Computed values

Ru in P63/mmc, Cl-H pair (Cl off-centre on a vacant Ru site and interstitial H), 96-site supercell, 2.13 Å apart, sharing no host neighbours, Cl beside 3 Ru, H beside 3 Ru / DFT-r2SCAN (remark: not checked against measurements; may include binding to the vacancy beside Cl) / binding energy Eb (positive values indicate an attractive interaction) 0.247 eV
gaseous Rh(CH3CH2O)(C2H4)2 / ωB97X-D3(BJ) / μ 1.85 D
In2O3 (Ia-3) with Ti on 1.56% of the In sites (4.8×10²⁰ cm⁻³), periodic array of neutral dopants, site beside 6 O, at the undoped r2SCAN lattice, site symmetry 2, no spin-orbit coupling / DFT-r2SCAN (remark: the same calculation in HSE06 missed its lab check; another form is close in energy, and other methods may prefer it) / computed band gap change of the undoped host at the same electron concentration in a jellium background -0.009 eV / blue shift of the absorption edge of the undoped host at the same electron concentration in jellium 0.846 eV / optical effective mass of the undoped host with the same number of electrons added in a jellium background 0.329 m0 / unscreened ħω_p (undoped host, same electron count, jellium background) 1.41 eV
4H-SiC, vanadium-on-silicon substitution complexed with a beryllium-on-silicon substitution, 4H polytype, charge -2, spin 1/2, on the hexagonal site of Si and the quasi-cubic site of Si, about Cs symmetry, nucleus: Si with 4 C at 1.87 to 1.91 Å, 3.21 Å from the atom with the most spin, mean of 2 alike / DFT-HSE06 (remark: the isotropic part lacks core polarization) / isotropic ²⁹Si hyperfine parameter A_iso -24.9 MHz / ²⁹Si anisotropic HFCC A_aniso (A∥ = A_iso + 2A_aniso) -1.43 MHz
Pca2₁ Hf0.5Zr0.5O2 with 3.12% Sr on cation sites, compensated by vacancies on 1.56% of O sites, -2% biaxially strained (001) film, disorder represented by a single Zr16Hf15SrO63 SQS, concerted polarization flip, polar and spacer layers exchanging roles / r2SCAN+rVV10 / transition-state volume per cation 32.88 Å3 / computed Eg (at the transition state) 4.3 eV
Cl atom loss from gaseous NbCl5(C2H4) to form NbCl4(C2H4) / ωB97M-V//ωB97X-D3(BJ) (remark: not checked against measurements) / ΔE_diss(0 K) 2.67 eV
H-terminated Si(100)-(2×1) with one H per dimer atom, reaction Si-H* + AlMeCl2 → Si-AlCl2* + CH4 (ligand exchange on a hydrogen-ended surface), in-plane supercell area of 1.18 nm² / transition-state theory on r2SCAN+rVV10 (remark: not checked against measurements) / log10 k for the surface reaction of the adsorbed reactant (k in s⁻¹, 300 °C) 1.3 / log10 k for the surface reaction of the adsorbed reactant (k in s⁻¹, 400 °C) 2.9
hydroxylated monoclinic HfO2(-111), with 2.3 terminal OH and 2.3 bridging OH per nm², Cl atom (in CH3Cl2Si; bonded to Si, and to Hf of the surface) of reacted SiMeCl3 (split into CH3Cl2Si (on Hf and O) and Cl (on Hf)), coverage 0.76 per nm² / r2SCAN+rVV10 (remark: other products may be lower) / length of the Cl–Si bond 2.11 Å / adsorbate–surface Cl–Hf bond length 2.86 Å / height z (z = 0 at the top heavy atom of the adsorbate-free surface) 0.9 Å